Mo5Si3 (P63/mcm): theory against experiment

Density: calculated: r²SCAN 8.13 g/cm³; GGA-PBE 8.035 g/cm³ | lab: 8.17 g/cm³ (hexagonal, stabilized by carbon)
Lattice constant a: calculated: r²SCAN 7.271 Å; GGA-PBE 7.291 Å | lab: 7.27 Å (D8_8); 7.28 Å (Mn5Si3 type, carbon-stabilised); 7.256 Å (Mn5Si3 type, Nowotny phase)
Lattice constant c: calculated: r²SCAN 5.043 Å; GGA-PBE 5.065 Å | lab: 5.002 Å (D8_8)